Compound	Space group	System	Theory	Remark	Result
FeGa	No. 221	-	HSE	doubtful: the run may have ended in a false, metastable or unconverged electronic or spin state	DOS within ~0.2 eV of EF 0.653 states/eV per atom; degree of spin polarisation around EF -63.35 %; C11 -347.4 GPa; C12 253.1 GPa; C44 -373.0 GPa; maximum spin magnetic moment on a single atom 3.091 μB
InAl₂GaBAs₅	No. 8	ε_biax = +1% in the (001) plane	HSE	-	atomic volume 22 Å3/atom
Ba₅OSe₄	No. 71	-	MACE-MPA-0 (machine-learned potential)	-	E_f -2.1 eV per atom
GaPOS3	P1	+1.2% uniaxial strain along [001]	GGA-PBEsol	-	wavenumber of the lowest-lying optical phonon at the Brillouin zone centre (negative if imaginary) 86.58 cm-1; average electronic part of the relative permittivity 4.959; static refractive index n(0) averaged over directions 2.227
VTiSn₂C₄	No. 156	fixed HfTiSn₂C₄ cell	HSE	-	DOS within ~0.2 eV of EF 0.195 states/eV per atom
ZrOsSn	No. 189	-	r²SCAN	-	calculated VBM–CBM gap 0.0 eV
RbAcSeTe	No. 160	-	r2SCAN+D3(BJ)	-	harmonic average of the effective mass of holes over crystal directions 0.618 m_0
ordered Zn₀.₇₅Hg₀.₂₅S₀.₇₅Se₀.₂₅	No. 6	-	SevenNet-l3i5 (machine-learned potential)	-	bulk modulus B 58 GPa
PtCu2	Fm-3m	on the lattice of PtAl2	r²SCAN	-	average nearest-neighbour interatomic distance 2.557 Å; average Cu-site bond length (4 nearest neighbors) 2.557 Å
ordered Sn₀.₂₅Si₀.₇₅	No. 164	at 1.5 GPa	r²SCAN	-	ΔV/V0 -1.860 %
TiNbGe	No. 189	-	HSE	-	calculated VBM–CBM gap 0.0 eV
CdHg2ZnTe4	P-4m2	-2% biaxial strain in the (110) plane	r²SCAN	-	wavenumber of the lowest-lying optical phonon at the Brillouin zone centre (negative if imaginary) 21.16 cm-1